DFT results

Formula, Symmetry, System, Functional, Remark, Result, observed
Ca6SiGeN2, #225, -, PET-OMat-S (machine-learned potential), -, bulk modulus K 54 GPa, -
ScNbC2, R-3m, -, rev-vdW-DF2, -, N(EF) 0.157 states/eV per atom; average Fermi velocity 5.520 10⁵ m/s, -
alpha-quartz silica(0001) surface, #152, 10.9 Å thick film, AM05, -, valence band maximum below the vacuum level 8.43 eV, SiO2 (amorphous): ionisation energy 9.4 eV
naquite (iron monosilicide), -, -, DFT (PBEsol), -, average volume per atom 10.7 Å³ per atom, -
VNbCN, #156, -, SevenNet-0 (machine-learned potential), -, bulk modulus K 267 GPa, -
D019 MgCd3, P63/mmc, "(0001) surface, 5.1 Å film", DFT (PBE), doubtful, DOS near EF (about ±0.2 eV) 0.435 states/eV per atom, -
In5GaSb3As3, Cm, -, SevenNet-l3i5+D3(BJ) (machine-learned potential), -, Voigt–Reuss–Hill shear modulus 16.21 GPa; Hill Young's modulus EH 43.67 GPa; max. Γ phonon freq. (computed cell) 217.2 1/cm; ΔE_mix vs. Cm In5GaAs6 and Cm In5GaSb6 0.323 meV atom⁻¹; isotropic Poisson ratio (VRH) 0.347; HV (empirical estimate) 2.448 GPa, -
SnSi3H, -, "sheet, with F for the outermost H", DFT (PBEsol), -, calculated bandgap 0.63 eV, -
Re3N, #38, "Sn replacing Re (12-fold site), 1-in-24 doping, with +3% equibiaxial strain parallel to (11-20)", DFT (PBEsol), -, energy of substitution 2.36 eV, -
ordered WS1.5Se0.5, #156, "neutral Se-on-S antisite defect (site 2 of 3), simulation box of 24 atoms", B3LYP, -, calculated maximum gap around the Fermi energy 1.867 eV; calculated highest occupied to lowest unoccupied eigenvalue gap 1.867 eV, -
HfZrN2Cl2, #160, "two-dimensional structure, layer number N = 1", MACE-MPA-0+D3(BJ) (machine-learned potential), -, cleavage energy Ecl 0.33 J m-2, -
potassium niobate (KNbO3), #6, "W replacing Nb, 1-in-6 doping, with +2.25% equibiaxial strain parallel to (001)", AM05, -, calculated maximum gap around the Fermi energy 1.427 eV; calculated highest occupied to lowest unoccupied eigenvalue gap 0.000 eV, -
ordered Sc0.8Ga0.2N, #166, "neutral vacancy on the Sc sublattice (site 2 of 2), simulation box of 40 atoms", DFT (PBE), -, mean outward relaxation of the nearest neighbours around the defect 0.114 angstrom; maximum change in position of a host atom 0.122 angstrom, -
hexagonal molybdenum phosphide(11-20) surface, -, 6.5 Å thick film, DFT (PBE), -, E_surf 2.32 J m-2, -
SnGeSiN4, #11, "Ce replacing Sn, sublattice concentration 1/4", PET-OMat-S (machine-learned potential), -, energy of substitution -2.64 eV, -
titanium monosulfide (TiS), #187, "neutral vacancy on the S sublattice, simulation box of 36 atoms", DFT (r2SCAN), -, mean outward relaxation of the nearest neighbours around the defect 0.007 angstrom; maximum change in position of a host atom 0.053 angstrom, -